First-principles data

KAuCdS2 (No. 13) was studied in MACE-MPA-0 (machine-learned potential) (remark: doubtful: it relaxed to a cell whose proportions differ from the given one's by over 8%), where its lowest optical phonon at the zone centre (negative if imaginary) equals 26.97 cm⁻¹.
Mg2C (Fm-3m) (-1.5% biaxial strain in the (001) plane) was studied in HSE06, where its lowest optical phonon at the zone centre (negative if imaginary) equals 378.8 cm⁻¹.
Within WC, TiPb2O6 (No. 162) is found to have a lowest optical phonon at the zone centre (negative if imaginary) of -29.36 cm⁻¹.
Ca2Au2PAs (P3m1) (at 4 GPa) was studied in PBEsol, where its lowest optical phonon at the zone centre (negative if imaginary) equals 62.58 cm⁻¹.
ScIn3N4 (No. 215) was studied in GFN1-xTB (tight binding), where its lowest optical phonon at the zone centre (negative if imaginary) equals 86.19 cm⁻¹.
Within HSE12s, Ba3Ca2Bi2O2 (No. 115) (on the lattice of Sr3Ca2Bi2O2) is found to have a lowest optical phonon at the zone centre (negative if imaginary) of -126.2 cm⁻¹.
Within vdW-DF-cx, orthorhombic mercury monoxide (+3.38% shear strain between [100] and [001]) (remark: doubtful: it relaxed to a cell whose proportions differ from the given one's by over 8%) is found to have a lowest optical phonon at the zone centre (negative if imaginary) of 46.93 cm⁻¹.
ScTiN (No. 187) was studied in PBEsol, where its lowest optical phonon at the zone centre (negative if imaginary) equals 88.14 cm⁻¹, its resistivity from phonons at 300 K (in the basal plane) equals 23.83 μΩ cm, its resistivity from phonons at 300 K (along c) equals 34.16 μΩ cm, its electron-phonon coupling constant λ equals 0.135 and its electrons' mean free path at 300 K equals 12.63 nm.